Simulation summary

crystal	functional	remark	single-path hopping rate in the second most favourable direction at 25 °C [s⁻¹]	single-path hopping rate in the second most favourable direction at 100 °C [s⁻¹]	single-path hopping rate in the second most favourable direction at 250 °C [s⁻¹]	single-path hopping rate in the second most favourable direction at 400 °C [s⁻¹]
C_1 on Mo(211)	transition-state theory on r2SCAN+rVV10	this method missed its lab check on barriers; the slab's magnetism may be an artefact	2.7e-05	0.086	830	130000
Ge_1 on W(211)	transition-state theory on PBEsol	the same calculation in r2SCAN+rVV10 missed its lab check on barriers	3.2e-15	8.3e-10	0.0012	3.3
F adatom on bare GaAs(110)	transition-state theory on r2SCAN+rVV10	this method missed its lab check on barriers; a lower route may have been missed	5e-15	1.5e-09	0.0026	7.4
isolated W atom adsorbed on Ru(0001) covered by two pseudomorphic Mo overlayers	transition-state theory on PBEsol	not checked against measurements; the adatom is partly embedded, or the surface buckles under it; the added element's arrangement is assumed; the prefactor is assumed, and may be tenfold off	2.8e+06	6.7e+07	2.7e+09	2.2e+10
one Al adatom on strained Cu(110) (εxx = εyy = +1.5%)	transition-state theory on RPBE with r2SCAN+rVV10's prefactor	not checked against measurements	0.00024	0.47	2700	320000
Sb_1 on Rh(110)	transition-state theory on RPBE with PBEsol's prefactor	the same calculation in r2SCAN+rVV10 missed its lab check on barriers	1.2e-09	2.1e-05	1.5	750
Co_1 on Ag(110)	transition-state theory on r2SCAN+rVV10	this method missed its lab check on barriers; the adatom is metastable, as it's lower once it enters or rearranges the surface	7.2e-11	2.6e-06	0.42	320
Ti_1 on Al(110)	transition-state theory on PBEsol with r2SCAN+rVV10's prefactor	the same calculation in r2SCAN+rVV10 missed its lab check on barriers; the adatom is metastable, as it's lower once it enters or rearranges the surface	2.5e-18	3.3e-12	3.1e-05	0.23